Simulation summary

Ra2ZnSb2 [Ibam] by r²SCAN+rVV10 -> electron mass parallel to the c-axis 0.32 m_0, electron effective mass along the a axis 0.74 m_0, electron effective mass along the b axis 1.1 m_0
rubidium nickel osmium oxide Rb2NiOsO6 [P-3m1] by r²SCAN+U -> electron effective mass in the ab plane 48 m_0, electron mass parallel to the c-axis 1.1 m_0
CdGaIO6 [P-31c] by r²SCAN -> electron effective mass in the ab plane 0.31 m_0, electron mass parallel to the c-axis 0.36 m_0
Ba2CdO2Br2 [C2/m] by r²SCAN+rVV10 -> effective electron mass at 14° to the c direction 0.39 m_0, electron effective mass along the b axis 0.41 m_0, conduction-band effective mass 14° off the bc-plane normal 0.51 m_0
C6H16CaN14O10 [P-1] by r²SCAN+rVV10 -> m_e* (30° from [111]) 15 m_0
PtPTe [Pbcn] by r²SCAN+rVV10 -> electron mass parallel to the c-axis 0.45 m_0, electron effective mass along the b axis 2.0 m_0, electron effective mass along the a axis 3.1 m_0
C10H12N2O [P-1] by r²SCAN+rVV10 -> conduction-band effective mass 3° off the bc-plane normal 1.8 m_0, m_e* (5° from [011]) 5.5 m_0, electron effective mass at 20° from the b axis 33 m_0
lanthanum molybdenum nitride LaMoN3 [R3c] by r²SCAN -> electron effective mass in the ab plane 0.89 m_0, electron mass parallel to the c-axis 0.72 m_0
lithium samarium holmium sulfide Li3SmHo2S6 [C2/m] by r²SCAN -> electron effective mass along the b axis 0.44 m_0, electron effective mass along the a axis 0.44 m_0, out-of-plane (⊥ ab) electron effective mass m* 0.55 m_0
thallium manganese scandium fluoride TlMnScF6 [P312] by r²SCAN+U -> electron effective mass in the ab plane 0.73 m_0, electron mass parallel to the c-axis 0.67 m_0
sodium strontium cerium sulfide Na2SrCeS4 [P2/m] by r²SCAN -> electron effective mass along the b axis 9.1 m_0
strontium osmium nitride Sr3OsN3 [P63/m] by r²SCAN -> electron effective mass in the ab plane 4.1 m_0, electron mass parallel to the c-axis 1.6 m_0
scandium technetium oxide Sc5Tc2O12 [C2/m] by r²SCAN -> electron effective mass along the a axis 1.2 m_0, electron effective mass along the b axis 4.9 m_0, out-of-plane (⊥ ab) electron effective mass m* 14 m_0
Mg2Al2Te2Se3 [P-3m1] by r²SCAN+rVV10 -> electron effective mass in the ab plane 0.27 m_0, electron mass parallel to the c-axis 1.0 m_0
barium calcium lead chloride BaCaPb2Cl8 [Pmmm] by r²SCAN+rVV10 -> electron mass parallel to the c-axis 0.36 m_0, electron effective mass along the a axis 0.37 m_0, electron effective mass along the b axis 0.92 m_0
RbAg2AsS4 [I-42m] by r²SCAN+rVV10 -> electron effective mass in the ab plane 0.25 m_0, electron mass parallel to the c-axis 0.33 m_0
Sr2CrO3Cl [P4/nmm] by r²SCAN+U -> electron effective mass in the ab plane 6.1 m_0, electron mass parallel to the c-axis 3.5 m_0
Y(HF)(BF4)2F [P21/m] by r²SCAN -> electron effective mass along the b axis 1.7 m_0, conduction-band effective mass 9° off the bc-plane normal 6.1 m_0, effective electron mass at 9° to the c direction 10 m_0
Cd2Fe(PO4)2 [P-1] by r²SCAN+U -> m_e* (12° from [101]) 0.44 m_0, electron effective mass at 16° from the b axis 0.47 m_0, m_e* (26° from [10−1]) 0.50 m_0
Bi3TiSbO9 [P21] by r²SCAN -> electron effective mass along the b axis 1.8 m_0, m_e* (27° from [10−1]) 2.7 m_0, m_e* (18° from [101]) 6.0 m_0
SrLaCuSe2S [Cmcm] by r²SCAN+rVV10 -> electron effective mass along the a axis 0.42 m_0, electron effective mass along the b axis 0.84 m_0, electron mass parallel to the c-axis 1.1 m_0
C18H18N4O6 [P1] by r²SCAN+rVV10 -> m_e* at 4° from a 3.3 m_0, electron effective mass at 4° from the b axis 11 m_0
NaAg5Cl6 [C2/m] by r²SCAN -> m_e* (2° from [101]) 0.31 m_0, electron effective mass along [10−1] 0.32 m_0, electron effective mass along the b axis 0.32 m_0
C11H16NO5P [P21] by r²SCAN+rVV10 -> electron effective mass along the b axis 1.8 m_0
C6H4ClIO [P21/c] by r²SCAN+rVV10 -> electron effective mass along the b axis 2.8 m_0, electron effective mass at 6° from the normal to the ab plane 5.2 m_0, m_e* at 6° from a 16 m_0
sodium protactinium bromide Na2PaBr6 [P42/mnm] by r²SCAN+rVV10 -> electron effective mass in the ab plane 20 m_0
lead protactinium neptunium oxide PbPa2NpO8 [I-4m2] by r²SCAN -> electron effective mass in the ab plane 6.3 m_0, electron mass parallel to the c-axis 3.0 m_0
NaUO2(CO3) [Pmn21] by r²SCAN+U -> electron effective mass along the a axis 24 m_0, electron effective mass along the b axis 39 m_0
TlCuAsO4 [C2/c] by r²SCAN -> electron effective mass along the b axis 2.9 m_0, effective electron mass along a* 19 m_0
thallium strontium lead oxide Tl2SrPbO6 [R3] by r²SCAN -> electron effective mass in the ab plane 0.20 m_0, electron mass parallel to the c-axis 0.21 m_0
P2Se2O9 [Cc] by r²SCAN -> m_e* at 3° from a 3.9 m_0, electron effective mass at 3° from the normal to the ab plane 15 m_0
cesium americium chloride Cs2AmCl6 [I4/mmm] by r²SCAN+rVV10 -> electron effective mass in the ab plane 5.3 m_0, electron mass parallel to the c-axis 5.8 m_0